A C atom (in C10H8Ru; bonded to 2 C and Ru, and to Ir of the surface; one of 2 alike) of reacted RuCp2 (split into C10H8Ru (on Ir) and 2 × H (on Ir)) on uncovered (111) face of iridium (coverage 0.98 × 10¹⁴ cm⁻²) was studied in r2SCAN on r2SCAN+rVV10 geometries (remark: other products may be lower), where its Bader charge of C (ground state) equals -0.18 e, its Bader charge of C (with the core hole, counting its charge) equals -1.07 e and its adsorbate's gain of Bader electrons with the core hole (which overstates the charge transfer) equals 0.92.
Within r2SCAN on r2SCAN+rVV10 geometries, a C atom (bonded to 3 H and N; C-N 1.48 Å; one of 5 alike) of intact adsorbed HfCp(NMe2)3 on bare (100)-oriented silicon surface with asymmetric dimers in a primitive (2×2) pattern (coverage 0.85 × 10¹⁴ cm⁻²) (remark: partly dissociated, with a bond stretched by over 18%) is found to have a Bader charge of C (ground state) of 0.32 e, a Bader charge of C (with the core hole, counting its charge) of -0.79 e, an adsorbate's gain of Bader electrons with the core hole (which overstates the charge transfer) of 0.17 and a range of the initial-state C 1s shifts over the like atoms (highest less lowest) of 0.36 eV.
A C atom (bonded to 3 H and C; C-C 1.54 Å; the lower in binding energy of 2 such; one of 3 alike) of gaseous 2,2,6,6-tetramethyl-3,5-heptanedione (enol) (Hthd) (one molecule in free space) was studied in r2SCAN on r2SCAN+rVV10 geometries, where its Bader charge of C (ground state) equals -0.01 e, its Bader charge of C (with the core hole, counting its charge) equals -1.12 e and its range of the initial-state C 1s shifts over the like atoms (highest less lowest) equals 0.09 eV.
A C atom (in C7H15N2, which has no bond to the surface; bonded to 3 H and N; one of 2 alike) of reacted N,N'-dimethyl-2,4-pentanediimine (enamine) (turned into C7H15N2 (with H from the slab, with no bond to the surface)) on α-cristobalite SiO$_{2}$(101) with 4.9 Q³ silanols/nm² (coverage 0.61 × 10¹⁴ cm⁻²) was studied in r2SCAN on r2SCAN+rVV10 geometries (remark: other products may be lower), where its Bader charge of C (ground state) equals 0.33 e, its Bader charge of C (with the core hole, counting its charge) equals -0.76 e, its adsorbate's gain of Bader electrons with the core hole (which overstates the charge transfer) equals 0.07 and its range of the initial-state C 1s shifts over the like atoms (highest less lowest) equals 0.12 eV.
Within r2SCAN on r2SCAN+rVV10 geometries, a C atom (bonded to H, 2 C and Mg; C-C 1.42 Å, C-Mg 2.34 Å; one of 5 alike) of intact adsorbed MgCp2 on a-InGaZnO$_{4}$ (6.9 OH/nm²) (coverage 0.86 × 10¹⁴ cm⁻²) (remark: one small patch, and a learned potential made the glass; the surface is metastable, as it has a lower form; partly dissociated, with a bond stretched by over 18%; a bond of the surface opens) is found to have a Bader charge of C (ground state) of -0.19 e, a Bader charge of C (with the core hole, counting its charge) of -1.29 e, an adsorbate's gain of Bader electrons with the core hole (which overstates the charge transfer) of 0.12 and a range of the initial-state C 1s shifts over the like atoms (highest less lowest) of 0.10 eV.
Within r2SCAN on r2SCAN+rVV10 geometries, a C atom (bonded to 3 H and Si; one of 3 alike) of intact adsorbed SiMe3(NMe2) on amorphous Al2O3 with 7.2 F per nm² (coverage 0.90 per nm²) (remark: one small patch, and a learned potential made the glass; the surface is metastable, as it has a lower form; a bond of the surface opens) is found to have a Bader charge of C (ground state) of -0.71 e, a Bader charge of C (with the core hole, counting its charge) of -1.40 e, an adsorbate's gain of Bader electrons with the core hole (which overstates the charge transfer) of 0.06 and a range of the initial-state C 1s shifts over the like atoms (highest less lowest) of 0.42 eV.
A C atom (bonded to 2 H, C and Ru) of intact adsorbed (2,4-dimethylpentadienyl)(ethylcyclopentadienyl)ruthenium on 0.25 ML O(hcp)/Ru(0001)-(2×2) (coverage 0.99 × 10¹⁴ cm⁻²) was studied in r2SCAN on r2SCAN+rVV10 geometries, where its Bader charge of C (ground state) equals -0.18 e, its Bader charge of C (with the core hole, counting its charge) equals -1.21 e and its adsorbate's gain of Bader electrons with the core hole (which overstates the charge transfer) equals 0.54.
A C atom (in C5H7O2; bonded to 3 H and C; one of 2 alike) of reacted acetylacetone (enol) (split into C5H7O2 (on Mo) and H (on Mo)) on Mo(110) surface with a 1/2 ML (2×1) oxygen overlayer in threefold sites (coverage 0.89 × 10¹⁴ cm⁻²) was studied in r2SCAN on r2SCAN+rVV10 geometries (remark: other products may be lower), where its Bader charge of C (ground state) equals -0.03 e, its Bader charge of C (with the core hole, counting its charge) equals -1.14 e and its adsorbate's gain of Bader electrons with the core hole (which overstates the charge transfer) equals 0.69.
Within r2SCAN on r2SCAN+rVV10 geometries, a C atom (in CH3; bonded to 3 H, and to Hf of the surface) of reacted InMe3 (split into C2H6In (on F) and CH3 (on Hf)) on monoclinic HfO$_{2}$($\bar{1}$11) fluorinated to 18.3 F atoms/nm² (coverage 0.76 × 10¹⁴ cm⁻²) (remark: the surface is metastable, as it has a lower form; other products may be lower) is found to have a Bader charge of C (ground state) of -0.51 e, a Bader charge of C (with the core hole, counting its charge) of -1.27 e and an adsorbate's gain of Bader electrons with the core hole (which overstates the charge transfer) of 0.31.
A C atom (in C2H8NSi; bonded to 3 H and N; one of 2 alike) of reacted SiH3(NMe2) (split into C2H8NSi (on Co and Si) and H (on Co and Si)) on uncovered (111) face of CoSi$_{2}$ with a terminal silicon–cobalt–silicon trilayer (coverage 0.91 × 10¹⁴ cm⁻²) was studied in r2SCAN on r2SCAN+rVV10 geometries (remark: other products may be lower), where its Bader charge of C (ground state) equals 0.24 e, its Bader charge of C (with the core hole, counting its charge) equals -0.80 e and its adsorbate's gain of Bader electrons with the core hole (which overstates the charge transfer) equals 0.46.
A C atom (bonded to 3 H and Si; one of 3 alike) of intact adsorbed SiMe3(NMe2) on bare C54-phase TiSi$_{2}$(001) (coverage 0.64 × 10¹⁴ cm⁻²) was studied in r2SCAN on r2SCAN+rVV10 geometries (remark: the thin slab distorts; the surface is metastable, as it has a lower form; a bond of the surface opens; the hole is probably overscreened in this small cell; a charge-transfer final state, so the main line may lie higher), where its Bader charge of C (with the core hole, counting its charge) equals -1.41 e and its adsorbate's gain of Bader electrons with the core hole (which overstates the charge transfer) equals 0.51.
Within r2SCAN on r2SCAN+rVV10 geometries, a C atom (bonded to 3 H and Al) of intact adsorbed AlMe3 on clean (010) face of orthorhombic NiSi (Pnma, shortest axis b) (coverage 0.89 × 10¹⁴ cm⁻²) (remark: the thin slab distorts; the surface is metastable, as it has a lower form; at best metastable, as a reacted form is lower) is found to have a Bader charge of C (ground state) of -0.68 e, a Bader charge of C (with the core hole, counting its charge) of -1.35 e and an adsorbate's gain of Bader electrons with the core hole (which overstates the charge transfer) of 0.44.
A C atom (bonded to 3 H and N; one of 3 alike) of intact adsorbed NMe3 on clean TiN(100) (coverage 0.86 × 10¹⁴ cm⁻²) was studied in r2SCAN on r2SCAN+rVV10 geometries, where its Bader charge of C (ground state) equals 0.27 e.
A C atom (in C2H6N; bonded to 3 H and N; one of 2 alike) of the adsorbed product of the step SiMe3(NMe2) → SiMe3* + NMe2* on uncovered (100) face of copper (coverage 0.99 × 10¹⁴ cm⁻²) was studied in r2SCAN on r2SCAN+rVV10 geometries (remark: the product may have lower forms), where its Bader charge of C (ground state) equals 0.36 e, its Bader charge of C (with the core hole, counting its charge) equals -0.76 e and its adsorbate's gain of Bader electrons with the core hole (which overstates the charge transfer) equals 0.54.
A C atom (bonded to 3 H and C; C-C 1.53 Å; the highest in binding energy of 3 such) of gaseous N,N'-di-tert-butylacetamidine (HtBu-amd) (isolated molecule) was studied in r2SCAN on r2SCAN+rVV10 geometries, where its Bader charge of C (ground state) equals 0.02 e and its Bader charge of C (with the core hole, counting its charge) equals -1.13 e.
Within r2SCAN on r2SCAN+rVV10 geometries, a C atom (bonded to H and 2 C, and to Ta of the surface; C-C 1.37 to 1.49 Å, C-surface Ta 2.78 Å; one of 2 alike) of intact adsorbed pyridine on clean cubic TaN(100) in a distorted geometry (coverage 0.65 × 10¹⁴ cm⁻²) (remark: the thin slab distorts; the surface is metastable, as it has a lower form) is found to have a Bader charge of C (ground state) of -0.07 e, a Bader charge of C (with the core hole, counting its charge) of -1.25 e, an adsorbate's gain of Bader electrons with the core hole (which overstates the charge transfer) of 0.75 and a range of the initial-state C 1s shifts over the like atoms (highest less lowest) of 0.06 eV.
Within r2SCAN on r2SCAN+rVV10 geometries, a C atom (in C2H5S; bonded to 2 H, C and S) of reacted EtSH (split into C2H5S (on Ga) and H (on O)) on bare β-Ga2O3(010) (coverage 0.73 per nm²) (remark: the surface is metastable, as it has a lower form; other products may be lower) is found to have a Bader charge of C (ground state) of 0.01 e, a Bader charge of C (with the core hole, counting its charge) of -1.05 e and an adsorbate's gain of Bader electrons with the core hole (which overstates the charge transfer) of 0.25.
A C atom (in C5H6OZr; bonded to H, 2 C and Zr; one of 5 alike) of the adsorbed product of the step (O)2Zr(C5H5)(NMe2)* + H2O → (O)2Zr(C5H5)(OH)* + HNMe2 (earlier: ZrCp(NMe2)3 binds at O-H and loses NMe2 as HNMe2, then the grafted group loses NMe2 as HNMe2 to another O-H) on hydroxylated monoclinic ZrO2(-111), with 4.5 bridging OH per nm² (coverage 0.75 per nm²) was studied in r2SCAN on r2SCAN+rVV10 geometries (remark: the product may have lower forms), where its Bader charge of C (ground state) equals -0.19 e, its Bader charge of C (with the core hole, counting its charge) equals -1.27 e, its adsorbate's gain of Bader electrons with the core hole (which overstates the charge transfer) equals 0.21 and its range of the initial-state C 1s shifts over the like atoms (highest less lowest) equals 0.07 eV.
A C atom (bonded to 2 O and C) of intact adsorbed acetic acid on bare InP(110) (coverage 0.68 per nm²) was studied in r2SCAN on r2SCAN+rVV10 geometries, where its Bader charge of C (ground state) equals 1.57 e.
Interstitial C in RuSi (Pm-3m) (most stable site, C next to 2 Si and 4 Ru) was studied in r2SCAN, where its Bader charge of C equals -1.96 e and its Bader volume of C equals 9.7 Å³.
Within r2SCAN on r2SCAN+rVV10 geometries, a C atom (bonded to O and W; one of 3 alike) of intact adsorbed W(CO)6 on clean RuAl(110) (coverage 1.00 × 10¹⁴ cm⁻²) (remark: at best metastable, as a reacted form is lower) is found to have a Bader charge of C (ground state) of 0.91 e, a Bader charge of C (with the core hole, counting its charge) of 0.25 e, an adsorbate's gain of Bader electrons with the core hole (which overstates the charge transfer) of 0.91 and a range of the initial-state C 1s shifts over the like atoms (highest less lowest) of 0.15 eV.
A C atom (bonded to H and 2 C, and to N of the surface) of intact adsorbed pyridine on bare (0001) β-Si$_{3}$N$_{4}$ (coverage 0.67 × 10¹⁴ cm⁻²) was studied in r2SCAN on r2SCAN+rVV10 geometries (remark: the surface is metastable, as it has a lower form), where its Bader charge of C (ground state) equals 0.34 e, its Bader charge of C (with the core hole, counting its charge) equals -0.65 e and its adsorbate's gain of Bader electrons with the core hole (which overstates the charge transfer) equals 0.78.